Computed values

orthorhombic HfSi in Pnma, native Hf interstitial (Hf_{i}) by PBEsol + transition-state theory with r2SCAN vibrations (remark: the same calculation in r2SCAN missed its lab check on diffusion in compounds; its lowest form is Hf on Si's site plus Si interstitial; a lower path may exist) => log10 of the defect's own diffusion coefficient in cm²/s at 300 °C (along a) -17.5
Si(100)-2×1 surface saturated with H–Si–Si–NH2 dimers, all oriented the same way within a row, Hf atom (in C9H24HfN3; bonded to 3 N, and to 2 N of the surface) of the adsorbed product of the step N-H* + Hf(NEtMe)4 → N-Hf(NEtMe)3* + HNEtMe, adsorbed at a surface density of 0.85 × 10¹⁴ per cm² by HSE06 ΔSCF on r2SCAN+rVV10 geometries (remark: not checked against measurements; the product may have lower forms; less sure, as electrons probably drifted into a level that the hole pulls down; less sure for a transition metal in a compound) => core-level Hf 4f7/2 binding-energy shift (relative to Hf bonded to 4 N in gaseous Hf(NEtMe)4) -0.86 eV
Ce-doped m-HfO2 (P21/c), 12.5 cat% Ce, on a (001) polar-phase template at +2% epitaxial strain, in its own energetically favored orientation, one Hf28Ce4O64 quasirandom configuration by r²SCAN (remark: not checked against measurements) => calculated band gap (counting any defect levels) 2.33 eV
Ru + Pb system (two neutral atoms in free space), lowest-energy state found, with respect to the isolated atoms by scalar-relativistic MP2 (remark: not checked against measurements; lacks spin-orbit coupling, which matters here) => interaction energy (1.1 Å apart) 194.1 eV, interaction energy (1.2 Å apart) 126.4 eV, interaction energy (1.3 Å apart) 81.82 eV, interaction energy (1.4 Å apart) 52.03 eV, interaction energy (1.6 Å apart) 20.77 eV, interaction energy (2.4 Å apart) -1.553 eV
fluorine-passivated α-Al2O3(0001) with 10.2 fluorine atoms per nm², reaction AlI* + F* + SiI4(g) → AlI2* + SiFI3(g) at a top Al atom (originally bonded to 3 F and 3 O), restructured surface, 1.37 nm² supercell by HSE06-D3(BJ)//r2SCAN+rVV10 (remark: not checked against measurements; a state may be metastable; the starting site has a lower form; the surface has many rebuilt forms, and lower ones may exist) => reaction energy of the ligand's uptake -0.30 eV
hydrogen at an interstitial site near the junction of monoclinic-phase HfO2(001) and amorphous SiO2, within amorphous SiO2, 4.4 Å off interface 2, attached to 1 O in charge state q = +1, to 1 Si in charge state q = -1 by TASK (remark: one site in one model; its depth differs with its charge; the same calculation in HSE06 missed its lab check) => transition level above valence band of monoclinic HfO2 (+1/-1) 2.98 eV
(10-10)-oriented 180° domain wall in ZnO with the wurtzite structure, IDB* boundary on {10-10}, +5% equibiaxial strain ⊥ c by r²SCAN (remark: not checked against measurements) => wall energy 109.1 mJ/m², barrier for the whole wall to move one step 92.0 mJ/m², change in polarization across the wall 125.0 μC/cm²
the gas-phase oxidative addition RhCl(PF3) + HI → RhHClI(PF3) by CCSD(T)//ωB97X-D3(BJ) (remark: the same calculation in ωB97M-V missed its lab check on transition metals' reaction enthalpies) => reaction enthalpy at 298 K -181.0 kJ/mol